Simulation summary

mBEEF predicts that In₃Ba₇O₂ [P2/m] has a D(E) averaged from about 0.4 eV below to about 0.4 eV above EF of 0.576 states/eV per atom.
PET-OMat-S (machine-learned potential) predicts that silicon at the antimony position (SiSb) (site 2 of 3) in AuPd₃La₂Sb₄ [C222] (1 of 12 replaced) has a substitution energy of 0.0 eV.
HSE12s gives Au substituting for Ag (next to 8 Ag and 4 Sn) in Ag5Sn2 [P-1] (1 in 20) a D(E) averaged from about 0.4 eV below to about 0.4 eV above EF of 0.267 states/eV per atom.
HSE06+D3 predicts that Sb6TeO12 [R-3] has a lattice constant a of 10.98 angstrom, a c-axis lattice parameter of 9.096 angstrom, a calculated density of 5.507 g/cm^3, a nearest-neighbor distance averaged over all atoms of 1.961 angstrom and an average distance between Sb and its 3 nearest neighbours of 1.991 angstrom.